Computed values

[HSE06 on r²SCAN+rVV10 geometries] antipolar Pbca ZrO2 co-doped with 12.5% Gd and 6.25% Ti on the cation sublattice and charge-compensated by 3.12% vacancies on the O sublattice, stress-free, Zr26Gd4Ti2O62 SQS supercell, one configuration (remark: not checked against measurements; 4f levels left out): theoretical Eg (counting any defect levels) = 4.47 eV
[transition-state theory on HSE06-D3(BJ)//r²SCAN+rVV10] amorphous SiO2 with 4.1 OH per nm², reaction O-H* + HfI4 → O-HfI3* + HI, 1.45 nm² cell, gas at 10 Pa (remark: not checked against measurements; one patch of a glass that a learned potential made; the slab has a lower form): Arrhenius activation energy of the gaseous product's desorption step, 250 °C = 0.33 eV, lg(k_des/s⁻¹) for gaseous product desorption, T = 250 °C = 12.0
[DLPNO-CCSD(T)/CBS//B3LYP-D4 plus ωB97M-V/SMD solvation] the aqueous cleavage of the Si-Si bond of SiH2(OH)-SiF3 (a cluster model of silicon) by HF2⁻, 3 further explicit waters, etchant at 1 mol/L, an alternative to the lowest path found, associative path (remark: this method missed its lab check): Gibbs free energy of activation ΔG‡ at 25 °C for the greatest climb from the reactants or any previously reached minimum = 35.7 kJ mol⁻¹
[RPBE//rev-vdW-DF2] SiHCH3* → CH3* + SiH* on Ni(111) (remark: not checked against measurements): reaction energy with each species adsorbed separately = 0.75 eV
[r²SCAN on HSE06 geometries] C [Fd-3m], C self-interstitial adjacent to a C self-interstitial, charge -1, spin 1/2, about C1 symmetry, nucleus: C with 4 C at 1.49 to 1.58 Å, 4.11 Å from the atom with the most spin: net spin within the atom's Voronoi cell = 0.040 electrons
[rev-vdW-DF2//PBE0-D3(BJ)] gas-phase reaction RhCl(PF3)2 → RhCl(PF3) + PF3 (remark: not checked against measurements; spin-orbit coupling is treated only roughly; a ground state's spin is unsure): 298 K enthalpy of reaction = 237.8 kJ mol⁻¹
[ωB97M-V//ωB97X-D3(BJ)] the gas-phase dissociation Al(OiPr)3⁺ → Al(OiPr)2 + OiPr⁺ (rearranged) (remark: not checked against measurements): ΔE_diss(0 K) = 1.51 eV
[PBEsol on rescaled r²SCAN geometries] WC [P-6m2], free-standing 0.43 nm diameter [2-1-10] nanowire, W2C2 per period, 4 atoms in total (remark: partly reconstructed from the ideal cut): N(EF) = 0.442 states/(eV atom)